First-principles data

formula & space group & case & method & result \\
\hline
BaMg2N2 & P-3m1 & neutral V_N, at the N-rich extreme & r2SCAN meta-GGA & defect formation energy 2.9 eV \\
GaOsO4 & I41md & - & r2SCAN meta-GGA & G-modulus 98 GPa; E-modulus 260 GPa \\